Simulation summary

When BaAgCuAlSe4 (I-4) (wavelength: 1064, thickness: 10) is calculated with r2SCAN+rVV10 (remark: only rough, in a semimetal), the ratio of the second-greatest to the greatest of the three principal plasma energies is 0.83.
We ran r2SCAN on CaMgSi4 (Immm) and found that its ratio of the second-greatest to the greatest of the three principal plasma energies is 0.94, its share of sunlight that a flat surface absorbs is 41 %, its transmittance of daylight through a film 10 nm thick is 29 %, its plasmonic quality −ε1/ε2 at 250 nm is 0.80, its reflectance at 250 nm is 61 % and its contrast of the reflectance between polarisations at 250 nm is 14 points.
We ran r2SCAN on pyrochlore Y2V2O7 (remark: only rough, in a semimetal) and found that its ratio of the second-greatest to the greatest of the three principal plasma energies is 1.
When LiCaGa2 (Cmcm) is calculated with r2SCAN+rVV10, the ratio of the second-greatest to the greatest of the three principal plasma energies is 0.75, the share of sunlight that a flat surface absorbs is 42 %, the transmittance of daylight through a film 10 nm thick is 26 %, the plasmonic quality −ε1/ε2 at 633 nm is 0.09, the reflectance at 633 nm is 58 % and the contrast of the reflectance between polarisations at 633 nm is 18 points.
When NiCu3Ga4Al4 (P-43m) is calculated with r2SCAN, the ratio of the second-greatest to the greatest of the three principal plasma energies is 1, the share of sunlight that a flat surface absorbs is 26 %, the transmittance of daylight through a film 10 nm thick is 44 %, the plasmonic quality −ε1/ε2 at 633 nm is 0.77, the reflectance at 633 nm is 56 % and the contrast of the reflectance between polarisations at 633 nm is 0 points.
We ran r2SCAN on Zr2CN (R-3m) and found that its ratio of the second-greatest to the greatest of the three principal plasma energies is 1, its share of sunlight that a flat surface absorbs is 42 %, its transmittance of daylight through a film 10 nm thick is 71 %, its plasmonic quality −ε1/ε2 at 633 nm is 0.44, its reflectance at 633 nm is 38 % and its contrast of the reflectance between polarisations at 633 nm is 5 points.
When Ni3GeSi5 (P3m1) is calculated with r2SCAN, the ratio of the second-greatest to the greatest of the three principal plasma energies is 1, the share of sunlight that a flat surface absorbs is 45 %, the transmittance of daylight through a film 10 nm thick is 24 %, the plasmonic quality −ε1/ε2 at 555 nm is 0.00, the reflectance at 555 nm is 47 % and the contrast of the reflectance between polarisations at 555 nm is 0 points.
When Co3NiSi4 (R3) is calculated with r2SCAN, the ratio of the second-greatest to the greatest of the three principal plasma energies is 1, the share of sunlight that a flat surface absorbs is 55 %, the transmittance of daylight through a film 10 nm thick is 25 %, the plasmonic quality −ε1/ε2 at 300 nm is 0.00, the reflectance at 300 nm is 38 % and the contrast of the reflectance between polarisations at 300 nm is 0 points.
We ran r2SCAN+rVV10 on Rb3In3BiSb2 (P4/nmm) and found that its ratio of the second-greatest to the greatest of the three principal plasma energies is 1, its share of sunlight that a flat surface absorbs is 58 %, its transmittance of daylight through a film 10 nm thick is 38 %, its plasmonic quality −ε1/ε2 at 1550 nm is 2.73, its reflectance at 1550 nm is 67 % and its contrast of the reflectance between polarisations at 1550 nm is 67 points.
When Na7As (P4/mmm) is calculated with r2SCAN, the ratio of the second-greatest to the greatest of the three principal plasma energies is 1, the share of sunlight that a flat surface absorbs is 48 %, the transmittance of daylight through a film 10 nm thick is 50 %, the plasmonic quality −ε1/ε2 at 555 nm is 0.50, the reflectance at 555 nm is 50 % and the contrast of the reflectance between polarisations at 555 nm is 16 points.
When Ca2LaIr (Pnma) is calculated with r2SCAN, the ratio of the second-greatest to the greatest of the three principal plasma energies is 0.96, the share of sunlight that a flat surface absorbs is 46 %, the transmittance of daylight through a film 10 nm thick is 34 %, the plasmonic quality −ε1/ε2 at 633 nm is 0.16, the reflectance at 633 nm is 53 % and the contrast of the reflectance between polarisations at 633 nm is 18 points.
When Fe6SiB2 (Immm) is calculated with r2SCAN, the ratio of the second-greatest to the greatest of the three principal plasma energies is 0.87, the share of sunlight that a flat surface absorbs is 40 %, the transmittance of daylight through a film 10 nm thick is 22 %, the plasmonic quality −ε1/ε2 at 633 nm is 0.04, the reflectance at 633 nm is 56 % and the contrast of the reflectance between polarisations at 633 nm is 1 points.